Relaxed structures from a DFT study of the ligand transfer F* + B(NMe2)3 → NMe2* + BF(NMe2)2, which hands NMe2 to a top Zn atom (originally bonded to 4 F and 1 O) on fluorinated wurtzite ZnO(10-10), with 11.9 F per nm²

They can include metastable forms and reference structures, such as a clean host or a free molecule. Learned potentials proposed many of the starting structures, and made any amorphous part.

A slab (BC6F32H18N3O48Zn64), relaxed in r2SCAN+rVV10 with the first 72 atoms held:
172
Lattice="12.232 0 0 -5.4269 10.9622 0 0 0 30" pbc="T T F"
F 7.604 2.604 6
F 3.189 5.344 6
F -1.225 8.085 6
F 6.592 10.825 6
F 5.708 0.108 6.566
F 1.293 2.848 6.566
F 9.11 5.589 6.566
F 4.696 8.329 6.566
Zn 0.763 1.065 7.164
Zn 8.58 3.806 7.164
Zn 4.166 6.546 7.164
Zn -0.249 9.287 7.164
Zn 6.806 1.475 7.353
Zn 2.391 4.216 7.353
Zn -2.023 6.957 7.353
Zn 5.794 9.697 7.353
O 2.419 0.333 7.753
O 10.237 3.073 7.753
O 5.822 5.814 7.753
O 1.407 8.554 7.753
F 8.484 0.379 7.923
F 4.069 3.119 7.923
F -0.345 5.86 7.923
F 7.472 8.6 7.923
O 11.643 0.29 8.563
Zn 10.093 1.431 8.645
O 7.228 3.031 8.563
Zn 5.678 4.171 8.645
O 2.813 5.771 8.563
Zn 1.264 6.912 8.645
O -1.601 8.512 8.563
Zn -3.151 9.652 8.645
Zn 3.641 1.34 8.679
Zn -0.774 4.081 8.679
Zn 7.043 6.822 8.679
Zn 2.629 9.562 8.679
F 5.519 0.695 8.988
F 1.105 3.436 8.988
F 8.922 6.176 8.988
F 4.507 8.917 8.988
Zn 12.2 0.006 10.413
Zn 7.785 2.747 10.413
Zn 3.371 5.487 10.413
Zn -1.044 8.228 10.413
O 9.46 1.704 10.505
O 5.045 4.444 10.505
O 0.63 7.185 10.505
O -3.784 9.925 10.505
O 3.331 1.725 10.573
O -1.083 4.466 10.573
O 6.734 7.206 10.573
O 2.319 9.947 10.573
Zn 6.114 0.017 10.766
Zn 1.699 2.757 10.766
Zn -2.716 5.498 10.766
Zn 5.102 8.238 10.766
Zn 9.171 0.023 11.44
Zn 10.832 2.724 11.447
Zn 4.756 2.763 11.44
Zn 0.342 5.504 11.44
Zn 6.417 5.465 11.447
Zn -4.073 8.244 11.44
Zn 2.002 8.205 11.447
Zn -2.412 10.946 11.447
O 0.27 1.677 11.48
O 6.446 1.766 11.519
O 8.087 4.417 11.48
O 2.031 4.507 11.519
O -2.384 7.247 11.519
O 3.673 7.158 11.48
O -0.742 9.898 11.48
O 5.433 9.988 11.519
O 2.486 0.292 13.35
O 8.667 0.387 13.314
Zn 0.8 1.321 13.34
O 10.301 3.033 13.348
O 4.254 3.126 13.316
Zn 8.615 4.065 13.342
O 5.889 5.772 13.349
O -0.163 5.868 13.311
Zn 4.207 6.808 13.34
O 1.473 8.52 13.344
O 7.653 8.61 13.315
Zn -0.213 9.549 13.342
Zn 6.988 1.408 13.372
Zn 2.576 4.149 13.371
Zn -1.841 6.889 13.37
Zn 5.975 9.631 13.372
Zn -0.493 4.114 14.042
Zn 3.918 1.376 14.055
Zn 7.32 6.858 14.051
Zn 2.909 9.596 14.051
O 5.557 0.337 14.222
O 1.142 3.074 14.213
O 8.957 5.818 14.217
O 4.547 8.558 14.223
O 11.687 0.328 14.35
O 7.268 3.07 14.345
O 2.86 5.812 14.339
O -1.565 8.554 14.338
Zn 10.007 1.362 14.413
Zn 5.589 4.105 14.42
Zn 1.181 6.846 14.401
Zn -3.243 9.587 14.418
F -1.083 4.782 15.837
F 3.333 2.033 15.857
F 6.739 7.505 15.856
F 2.323 10.246 15.851
Zn 1.44 2.688 16.097
Zn 9.254 5.433 16.1
Zn 4.849 8.171 16.109
Zn 0.432 10.915 16.107
Zn 0.096 0.046 16.196
Zn 7.905 2.789 16.189
Zn 3.493 5.533 16.186
Zn -0.925 8.273 16.177
O 9.455 1.641 16.272
O 5.042 4.385 16.282
O 0.632 7.138 16.252
O -3.783 9.859 16.283
F 1.857 4.48 16.848
F 6.299 1.722 16.902
F -2.52 7.194 16.906
F 5.288 9.942 16.903
O 0.26 1.69 17.094
O 8.076 4.428 17.091
O 3.659 7.17 17.095
O -0.744 9.902 17.092
Zn 0.194 5.567 17.428
Zn 9.041 0.078 17.465
Zn 4.625 2.818 17.472
Zn 8.035 8.291 17.472
Zn 10.809 2.41 17.628
Zn 6.404 5.159 17.641
Zn 1.981 7.915 17.611
Zn -2.418 10.623 17.648
F 3.568 1.424 18.287
F -0.887 4.191 18.257
F 6.952 6.925 18.291
F 2.529 9.675 18.282
F 9.857 1.204 18.829
F 5.447 3.945 18.838
F 1.009 6.692 18.788
F -3.362 9.399 18.836
H 2.78 3.863 19.229
H 1.063 3.666 19.643
C 2.071 3.679 20.055
H -1.862 5.717 20.078
H 2.31 2.685 20.45
H 3.16 7.105 20.461
H -0.88 7.105 20.576
H -1.144 3.442 20.708
H 2.285 8.626 20.68
H 4.292 5.001 20.842
C -1.282 6.149 20.904
N 2.208 4.708 21.052
C 2.633 7.718 21.19
N -0.211 5.252 21.273
B 1.166 5.661 21.347
C -0.668 3.915 21.576
C 3.539 4.776 21.61
H -1.982 6.322 21.732
N 1.515 6.993 21.751
H 0.163 3.294 21.905
H 3.814 3.807 22.044
H 3.346 8.034 21.963
H 0.229 8.644 22.088
H -1.415 3.939 22.38
H 3.583 5.531 22.391
C 0.697 7.804 22.622
H -0.087 7.201 23.075
H 1.309 8.233 23.425

A slab (BC6F32H18N3O48Zn64, net moment 0.2 μB), relaxed in r2SCAN+rVV10 with the first 72 atoms held:
172
Lattice="12.232 0 0 -5.4269 10.9622 0 0 0 30" pbc="T T F"
F 7.604 2.604 6
F 3.189 5.344 6
F -1.225 8.085 6
F 6.592 10.825 6
F 5.708 0.108 6.566
F 1.293 2.848 6.566
F 9.11 5.589 6.566
F 4.696 8.329 6.566
Zn 0.763 1.065 7.164
Zn 8.58 3.806 7.164
Zn 4.166 6.546 7.164
Zn -0.249 9.287 7.164
Zn 6.806 1.475 7.353
Zn 2.391 4.216 7.353
Zn -2.023 6.957 7.353
Zn 5.794 9.697 7.353
O 2.419 0.333 7.753
O 10.237 3.073 7.753
O 5.822 5.814 7.753
O 1.407 8.554 7.753
F 8.484 0.379 7.923
F 4.069 3.119 7.923
F -0.345 5.86 7.923
F 7.472 8.6 7.923
O 11.643 0.29 8.563
Zn 10.093 1.431 8.645
O 7.228 3.031 8.563
Zn 5.678 4.171 8.645
O 2.813 5.771 8.563
Zn 1.264 6.912 8.645
O -1.601 8.512 8.563
Zn -3.151 9.652 8.645
Zn 3.641 1.34 8.679
Zn -0.774 4.081 8.679
Zn 7.043 6.822 8.679
Zn 2.629 9.562 8.679
F 5.519 0.695 8.988
F 1.105 3.436 8.988
F 8.922 6.176 8.988
F 4.507 8.917 8.988
Zn 12.2 0.006 10.413
Zn 7.785 2.747 10.413
Zn 3.371 5.487 10.413
Zn -1.044 8.228 10.413
O 9.46 1.704 10.505
O 5.045 4.444 10.505
O 0.63 7.185 10.505
O -3.784 9.925 10.505
O 3.331 1.725 10.573
O -1.083 4.466 10.573
O 6.734 7.206 10.573
O 2.319 9.947 10.573
Zn 6.114 0.017 10.766
Zn 1.699 2.757 10.766
Zn -2.716 5.498 10.766
Zn 5.102 8.238 10.766
Zn 9.171 0.023 11.44
Zn 10.832 2.724 11.447
Zn 4.756 2.763 11.44
Zn 0.342 5.504 11.44
Zn 6.417 5.465 11.447
Zn -4.073 8.244 11.44
Zn 2.002 8.205 11.447
Zn -2.412 10.946 11.447
O 0.27 1.677 11.48
O 6.446 1.766 11.519
O 8.087 4.417 11.48
O 2.031 4.507 11.519
O -2.384 7.247 11.519
O 3.673 7.158 11.48
O -0.742 9.898 11.48
O 5.433 9.988 11.519
O 8.668 0.385 13.316
Zn 0.8 1.32 13.339
O 10.301 3.032 13.349
O 4.254 3.126 13.317
Zn 8.616 4.065 13.341
O 5.889 5.772 13.349
O -0.163 5.868 13.312
Zn 4.207 6.808 13.339
O 1.474 8.519 13.345
O 7.654 8.609 13.316
Zn -0.213 9.549 13.341
O 2.486 0.292 13.351
Zn 6.99 1.407 13.37
Zn 2.576 4.148 13.37
Zn -1.842 6.889 13.37
Zn 5.976 9.631 13.371
Zn -0.493 4.114 14.042
Zn 3.92 1.375 14.053
Zn 7.321 6.858 14.051
Zn 2.91 9.595 14.051
O 5.559 0.336 14.224
O 1.143 3.074 14.213
O 8.958 5.817 14.219
O 4.548 8.557 14.225
O 7.271 3.069 14.346
O 2.86 5.812 14.34
O -1.563 8.553 14.34
O 11.689 0.328 14.351
Zn 10.008 1.361 14.412
Zn 5.592 4.104 14.415
Zn 1.181 6.846 14.4
Zn -3.241 9.586 14.418
F -1.082 4.776 15.841
F 3.336 2.028 15.859
F 6.742 7.501 15.859
F 2.326 10.241 15.855
Zn 1.441 2.684 16.094
Zn 9.252 5.431 16.101
Zn 4.852 8.17 16.109
Zn 0.435 10.912 16.106
Zn 0.098 0.044 16.195
Zn 7.908 2.788 16.188
Zn 3.497 5.531 16.183
Zn -0.924 8.272 16.179
O 9.458 1.639 16.273
O 5.046 4.382 16.278
O 0.634 7.136 16.256
O -3.779 9.858 16.285
F 6.303 1.719 16.907
F 1.866 4.473 16.855
F -2.516 7.19 16.91
F 5.292 9.94 16.907
O 0.266 1.686 17.099
O 8.078 4.424 17.097
O 3.667 7.165 17.098
O -0.739 9.9 17.097
Zn 0.199 5.562 17.423
Zn 9.045 0.076 17.466
Zn 4.629 2.814 17.462
Zn 8.039 8.289 17.472
Zn 10.812 2.408 17.622
Zn 6.403 5.157 17.638
Zn 1.987 7.911 17.609
Zn -2.415 10.623 17.647
F 3.569 1.427 18.291
F -0.877 4.185 18.262
F 6.959 6.92 18.295
F 2.538 9.669 18.287
F 9.861 1.205 18.829
F 5.429 3.954 18.836
F 1.029 6.675 18.789
F -3.357 9.397 18.838
H 2.756 3.869 19.236
H 1.046 3.652 19.659
C 2.055 3.674 20.064
H -1.893 5.727 20.058
H 2.313 2.687 20.462
H -0.878 7.107 20.515
H 3.135 7.133 20.49
H -1.226 3.466 20.716
H 2.209 8.624 20.685
H 4.264 5.023 20.83
C -1.293 6.165 20.866
N 2.189 4.708 21.058
N -0.231 5.253 21.228
C 2.586 7.737 21.211
B 1.143 5.665 21.348
C -0.707 3.93 21.564
C 3.523 4.793 21.606
H -1.975 6.366 21.703
N 1.493 6.982 21.786
H 0.12 3.291 21.866
H 3.809 3.825 22.035
H 3.286 8.087 21.98
H 0.154 8.601 22.092
H -1.422 3.976 22.397
H 3.562 5.55 22.386
C 0.646 7.784 22.638
H -0.123 7.165 23.099
H 1.242 8.241 23.437

A slab (C2F31H6NO48Zn64), relaxed in r2SCAN+rVV10 with the first 72 atoms held:
152
Lattice="12.232 0 0 -5.4269 10.9622 0 0 0 30" pbc="T T F"
F 7.604 2.604 6
F 3.189 5.344 6
F -1.225 8.085 6
F 6.592 10.825 6
F 5.708 0.108 6.566
F 1.293 2.848 6.566
F 9.11 5.589 6.566
F 4.696 8.329 6.566
Zn 0.763 1.065 7.164
Zn 8.58 3.806 7.164
Zn 4.166 6.546 7.164
Zn -0.249 9.287 7.164
Zn 6.806 1.475 7.353
Zn 2.391 4.216 7.353
Zn -2.023 6.957 7.353
Zn 5.794 9.697 7.353
O 2.419 0.333 7.753
O 10.237 3.073 7.753
O 5.822 5.814 7.753
O 1.407 8.554 7.753
F 8.484 0.379 7.923
F 4.069 3.119 7.923
F -0.345 5.86 7.923
F 7.472 8.6 7.923
O 11.643 0.29 8.563
Zn 10.093 1.431 8.645
O 7.228 3.031 8.563
Zn 5.678 4.171 8.645
O 2.813 5.771 8.563
Zn 1.264 6.912 8.645
O -1.601 8.512 8.563
Zn -3.151 9.652 8.645
Zn 3.641 1.34 8.679
Zn -0.774 4.081 8.679
Zn 7.043 6.822 8.679
Zn 2.629 9.562 8.679
F 5.519 0.695 8.988
F 1.105 3.436 8.988
F 8.922 6.176 8.988
F 4.507 8.917 8.988
Zn 12.2 0.006 10.413
Zn 7.785 2.747 10.413
Zn 3.371 5.487 10.413
Zn -1.044 8.228 10.413
O 9.46 1.704 10.505
O 5.045 4.444 10.505
O 0.63 7.185 10.505
O -3.784 9.925 10.505
O 3.331 1.725 10.573
O -1.083 4.466 10.573
O 6.734 7.206 10.573
O 2.319 9.947 10.573
Zn 6.114 0.017 10.766
Zn 1.699 2.757 10.766
Zn -2.716 5.498 10.766
Zn 5.102 8.238 10.766
Zn 9.171 0.023 11.44
Zn 10.832 2.724 11.447
Zn 4.756 2.763 11.44
Zn 0.342 5.504 11.44
Zn 6.417 5.465 11.447
Zn -4.073 8.244 11.44
Zn 2.002 8.205 11.447
Zn -2.412 10.946 11.447
O 0.27 1.677 11.48
O 6.446 1.766 11.519
O 8.087 4.417 11.48
O 2.031 4.507 11.519
O -2.384 7.247 11.519
O 3.673 7.158 11.48
O -0.742 9.898 11.48
O 5.433 9.988 11.519
O 2.469 0.293 13.335
O 8.633 0.334 13.277
Zn 0.779 1.324 13.344
O 4.26 3.165 13.32
O -0.161 5.874 13.313
Zn 4.231 6.822 13.343
O 1.429 8.507 13.318
O 7.663 8.572 13.328
Zn 6.985 1.387 13.371
O 10.306 3.005 13.366
Zn 8.612 4.063 13.353
Zn 2.601 4.19 13.37
O 5.9 5.795 13.363
Zn -1.836 6.909 13.37
Zn -0.229 9.571 13.354
Zn 5.999 9.623 13.377
Zn 3.902 1.413 14.011
Zn -0.512 4.117 14.044
Zn 2.889 9.575 14.02
Zn 7.379 6.79 14.125
O 5.523 0.353 14.216
O 7.248 3.049 14.249
O 1.151 3.097 14.169
O 9.045 5.796 14.209
O 4.542 8.578 14.228
O 2.8 5.892 14.304
O 11.666 0.337 14.361
Zn 9.943 1.329 14.43
Zn 1.12 6.886 14.41
O -1.559 8.561 14.378
Zn -3.262 9.6 14.422
Zn 5.65 4.132 14.501
F -0.916 4.943 15.84
F 6.777 7.668 15.837
F 1.988 9.791 15.792
F 3.268 1.844 15.855
Zn 1.474 2.706 16.029
Zn 5.816 0.079 16.111
O 8.953 1.342 16.061
Zn 3.412 5.655 16.143
Zn 4.909 8.26 16.115
Zn 0.083 0.142 16.222
Zn 7.895 2.899 16.192
O 4.779 4.358 16.244
Zn 9.268 5.359 16.155
Zn -0.978 8.332 16.23
O 7.482 4.761 16.342
O -3.786 9.944 16.285
O 0.662 7.218 16.415
F 1.881 4.496 16.824
F 6.175 1.825 16.927
F -2.527 7.174 16.931
O 0.214 1.828 17.049
F 5.352 9.992 16.98
O 3.651 7.279 17.072
O -0.734 9.962 17.13
Zn 2.089 8.347 17.214
F 9.654 3.781 17.389
Zn 0.239 5.611 17.373
Zn 4.517 2.871 17.483
Zn 8.024 8.34 17.454
Zn 9.228 0.306 17.593
Zn 6.174 5.29 17.565
Zn -2.426 10.701 17.633
Zn -1.004 2.846 18.092
F 3.437 1.527 18.338
F 6.887 6.993 18.268
F 2.654 9.878 18.279
F 5.337 4.077 18.815
F -3.332 9.414 18.813
F 10.18 1.379 18.864
N -0.244 4.539 18.911
H 1.672 3.656 19.165
H -2.14 5.456 19.168
C 0.934 4.207 19.746
C -1.261 5.204 19.758
H 1.407 5.106 20.157
H -0.864 6.119 20.211
H 0.627 3.58 20.589
H -1.574 4.537 20.569

A slab (BC6F32H18N3O48Zn64), relaxed in r2SCAN+rVV10 with the first 72 atoms held:
172
Lattice="12.232 0 0 -5.4269 10.9622 0 0 0 30" pbc="T T F"
F 7.604 2.604 6
F 3.189 5.344 6
F -1.225 8.085 6
F 6.592 10.825 6
F 5.708 0.108 6.566
F 1.293 2.848 6.566
F 9.11 5.589 6.566
F 4.696 8.329 6.566
Zn 0.763 1.065 7.164
Zn 8.58 3.806 7.164
Zn 4.166 6.546 7.164
Zn -0.249 9.287 7.164
Zn 6.806 1.475 7.353
Zn 2.391 4.216 7.353
Zn -2.023 6.957 7.353
Zn 5.794 9.697 7.353
O 2.419 0.333 7.753
O 10.237 3.073 7.753
O 5.822 5.814 7.753
O 1.407 8.554 7.753
F 8.484 0.379 7.923
F 4.069 3.119 7.923
F -0.345 5.86 7.923
F 7.472 8.6 7.923
O 11.643 0.29 8.563
Zn 10.093 1.431 8.645
O 7.228 3.031 8.563
Zn 5.678 4.171 8.645
O 2.813 5.771 8.563
Zn 1.264 6.912 8.645
O -1.601 8.512 8.563
Zn -3.151 9.652 8.645
Zn 3.641 1.34 8.679
Zn -0.774 4.081 8.679
Zn 7.043 6.822 8.679
Zn 2.629 9.562 8.679
F 5.519 0.695 8.988
F 1.105 3.436 8.988
F 8.922 6.176 8.988
F 4.507 8.917 8.988
Zn 12.2 0.006 10.413
Zn 7.785 2.747 10.413
Zn 3.371 5.487 10.413
Zn -1.044 8.228 10.413
O 9.46 1.704 10.505
O 5.045 4.444 10.505
O 0.63 7.185 10.505
O -3.784 9.925 10.505
O 3.331 1.725 10.573
O -1.083 4.466 10.573
O 6.734 7.206 10.573
O 2.319 9.947 10.573
Zn 6.114 0.017 10.766
Zn 1.699 2.757 10.766
Zn -2.716 5.498 10.766
Zn 5.102 8.238 10.766
Zn 9.171 0.023 11.44
Zn 10.832 2.724 11.447
Zn 4.756 2.763 11.44
Zn 0.342 5.504 11.44
Zn 6.417 5.465 11.447
Zn -4.073 8.244 11.44
Zn 2.002 8.205 11.447
Zn -2.412 10.946 11.447
O 0.27 1.677 11.48
O 6.446 1.766 11.519
O 8.087 4.417 11.48
O 2.031 4.507 11.519
O -2.384 7.247 11.519
O 3.673 7.158 11.48
O -0.742 9.898 11.48
O 5.433 9.988 11.519
O 2.482 0.296 13.347
O 8.663 0.388 13.306
Zn 0.799 1.332 13.348
O 10.303 3.037 13.342
O 4.248 3.123 13.312
Zn 8.618 4.068 13.345
O 5.891 5.78 13.343
O -0.166 5.866 13.306
Zn 4.206 6.811 13.344
O 1.469 8.516 13.34
O 7.654 8.605 13.315
Zn -0.214 9.55 13.346
Zn 6.983 1.406 13.374
Zn 2.572 4.148 13.372
Zn -1.84 6.889 13.373
Zn 5.976 9.625 13.374
Zn 2.9 9.598 14.047
Zn 3.911 1.378 14.065
Zn -0.498 4.121 14.061
Zn 7.33 6.851 14.061
O 5.549 0.34 14.22
O 1.141 3.083 14.219
O 8.966 5.813 14.223
O 4.538 8.562 14.221
O 11.679 0.33 14.332
O 7.26 3.075 14.33
O 2.857 5.813 14.332
O -1.569 8.556 14.332
Zn 10.002 1.367 14.406
Zn 5.583 4.111 14.409
Zn 1.172 6.842 14.418
Zn -3.242 9.59 14.419
F 6.716 7.518 15.844
F 2.323 10.28 15.83
F 3.31 2.038 15.861
F -1.066 4.75 15.862
Zn 1.425 2.732 16.12
Zn 9.298 5.419 16.115
Zn 4.821 8.19 16.114
Zn 0.439 10.914 16.111
Zn 0.081 0.062 16.182
Zn 7.894 2.802 16.179
Zn 3.472 5.549 16.184
Zn -0.888 8.249 16.165
O 9.444 1.659 16.254
O 5.023 4.396 16.259
O 0.634 7.102 16.256
O -3.798 9.877 16.278
F 6.289 1.735 16.882
F 1.889 4.476 16.929
F -2.529 7.206 16.876
F 5.284 9.956 16.894
O 0.219 1.712 17.056
O 8.049 4.451 17.058
O 3.65 7.177 17.103
O -0.762 9.898 17.057
Zn 9.028 0.101 17.446
Zn 8.031 8.29 17.436
Zn 4.612 2.831 17.451
Zn 10.784 2.442 17.625
Zn 6.383 5.188 17.609
Zn 0.229 5.593 17.586
Zn -2.422 10.636 17.625
Zn 1.988 7.858 17.759
F 3.621 1.406 18.284
F -0.95 4.192 18.295
F 6.939 6.946 18.278
F 2.547 9.699 18.268
F 9.807 1.238 18.815
F 5.414 3.983 18.805
F -3.309 9.354 18.81
N 0.918 6.787 19.026
H -0.785 8.056 18.988
H 0.262 0.041 19.511
H 2.569 5.567 19.531
C -0.163 7.519 19.707
H -0.078 1.75 19.852
F 1.919 2.988 19.949
C 1.76 6.11 20.024
C 0.19 0.799 20.304
H -0.802 6.834 20.275
H 0.248 8.259 20.404
H 3.992 3.958 20.634
H 1.18 5.388 20.607
H 2.203 6.838 20.715
H 11.611 0.496 20.975
N 1.438 0.931 21.023
B 2.179 2.139 20.981
H -3.687 9.832 21.054
C 4.061 3.641 21.669
C -3.593 10.691 21.724
H 5.093 3.32 21.849
N 3.135 2.56 21.938
H -2.554 10.755 22.041
H 3.862 4.502 22.321
H -4.22 10.501 22.606
C 3.217 2.072 23.296
H 2.37 1.435 23.533
H 4.143 1.511 23.477
H 3.207 2.917 23.994

A slab (BC6F32H18N3O48Zn64), relaxed in r2SCAN+rVV10 with the first 72 atoms held:
172
Lattice="12.232 0 0 -5.4269 10.9622 0 0 0 30" pbc="T T F"
F 7.604 2.604 6
F 3.189 5.344 6
F -1.225 8.085 6
F 6.592 10.825 6
F 5.708 0.108 6.566
F 1.293 2.848 6.566
F 9.11 5.589 6.566
F 4.696 8.329 6.566
Zn 0.763 1.065 7.164
Zn 8.58 3.806 7.164
Zn 4.166 6.546 7.164
Zn -0.249 9.287 7.164
Zn 6.806 1.475 7.353
Zn 2.391 4.216 7.353
Zn -2.023 6.957 7.353
Zn 5.794 9.697 7.353
O 2.419 0.333 7.753
O 10.237 3.073 7.753
O 5.822 5.814 7.753
O 1.407 8.554 7.753
F 8.484 0.379 7.923
F 4.069 3.119 7.923
F -0.345 5.86 7.923
F 7.472 8.6 7.923
O 11.643 0.29 8.563
Zn 10.093 1.431 8.645
O 7.228 3.031 8.563
Zn 5.678 4.171 8.645
O 2.813 5.771 8.563
Zn 1.264 6.912 8.645
O -1.601 8.512 8.563
Zn -3.151 9.652 8.645
Zn 3.641 1.34 8.679
Zn -0.774 4.081 8.679
Zn 7.043 6.822 8.679
Zn 2.629 9.562 8.679
F 5.519 0.695 8.988
F 1.105 3.436 8.988
F 8.922 6.176 8.988
F 4.507 8.917 8.988
Zn 12.2 0.006 10.413
Zn 7.785 2.747 10.413
Zn 3.371 5.487 10.413
Zn -1.044 8.228 10.413
O 9.46 1.704 10.505
O 5.045 4.444 10.505
O 0.63 7.185 10.505
O -3.784 9.925 10.505
O 3.331 1.725 10.573
O -1.083 4.466 10.573
O 6.734 7.206 10.573
O 2.319 9.947 10.573
Zn 6.114 0.017 10.766
Zn 1.699 2.757 10.766
Zn -2.716 5.498 10.766
Zn 5.102 8.238 10.766
Zn 9.171 0.023 11.44
Zn 10.832 2.724 11.447
Zn 4.756 2.763 11.44
Zn 0.342 5.504 11.44
Zn 6.417 5.465 11.447
Zn -4.073 8.244 11.44
Zn 2.002 8.205 11.447
Zn -2.412 10.946 11.447
O 0.27 1.677 11.48
O 6.446 1.766 11.519
O 8.087 4.417 11.48
O 2.031 4.507 11.519
O -2.384 7.247 11.519
O 3.673 7.158 11.48
O -0.742 9.898 11.48
O 5.433 9.988 11.519
O 2.488 0.305 13.346
O 8.659 0.394 13.307
Zn 0.799 1.326 13.345
O 10.298 3.038 13.344
O 4.264 3.131 13.322
Zn 8.605 4.064 13.346
O -0.157 5.863 13.304
Zn 4.213 6.804 13.346
O 1.472 8.513 13.333
O 7.639 8.603 13.309
Zn -0.207 9.55 13.34
Zn 6.977 1.418 13.38
Zn 2.583 4.149 13.376
O 5.893 5.766 13.353
Zn -1.83 6.883 13.36
Zn 5.963 9.623 13.381
Zn 2.897 9.601 14.045
Zn 3.916 1.386 14.081
Zn -0.493 4.117 14.053
Zn 7.318 6.856 14.07
O 5.549 0.336 14.207
O 1.142 3.077 14.2
O 8.962 5.822 14.194
O 4.531 8.557 14.227
O 11.679 0.329 14.334
O 7.254 3.083 14.344
O -1.585 8.562 14.291
Zn 10.002 1.365 14.409
O 2.885 5.802 14.353
Zn 1.201 6.83 14.405
Zn -3.253 9.592 14.397
Zn 5.571 4.117 14.468
F 2.332 10.25 15.835
F 3.323 2.1 15.856
F -1.043 4.755 15.859
F 6.678 7.511 15.853
Zn 1.426 2.73 16.101
Zn 9.322 5.427 16.066
Zn -0.908 8.243 16.106
Zn 4.773 8.178 16.128
Zn 0.446 10.897 16.1
Zn 0.074 0.06 16.188
Zn 7.915 2.771 16.184
Zn 3.463 5.554 16.241
O 0.625 7.126 16.215
O 9.475 1.636 16.269
O 5.035 4.426 16.345
O -3.813 9.859 16.252
F 6.305 1.711 16.806
F 1.79 4.533 16.821
F -2.551 7.218 16.835
F 5.291 9.934 16.899
O 8.158 4.416 17.047
O -0.765 9.872 17.02
O 0.259 1.699 17.079
O 3.567 7.212 17.129
Zn 8.005 8.283 17.424
Zn 9.053 0.099 17.474
Zn 4.642 2.825 17.528
Zn 10.815 2.439 17.636
Zn 6.492 5.105 17.638
Zn 0.194 5.639 17.552
Zn -2.432 10.591 17.584
Zn 1.895 7.925 17.747
F 3.677 1.318 18.237
F -0.879 4.173 18.308
F 6.98 6.892 18.279
F 2.522 9.744 18.291
H -1.046 8.122 18.723
F 9.904 1.2 18.832
F 5.902 3.633 18.774
F -3.379 9.382 18.8
F 3.254 3.974 19.01
N 0.701 6.938 18.988
H 1.392 2.498 19.402
H 4.671 5.851 19.359
C -0.473 7.65 19.519
H 2.365 5.914 19.753
H 1.889 0.924 20.037
C 1.443 6.356 20.111
H -1.133 6.962 20.06
H -0.164 8.443 20.211
C 1.694 1.969 20.304
B 3.452 3.75 20.376
C 4.907 5.805 20.422
H 5.986 5.663 20.543
H 0.857 5.58 20.622
H 4.645 6.78 20.848
H 1.697 7.127 20.85
N 2.865 2.583 20.901
H 0.852 1.979 21.008
N 4.146 4.758 21.074
H 3.531 0.797 21.746
C 3.383 1.844 22.032
H 4.345 2.242 22.346
C 4.142 4.874 22.517
H 3.912 5.906 22.803
H 2.696 1.858 22.888
H 3.383 4.228 22.951
H 5.115 4.62 22.956
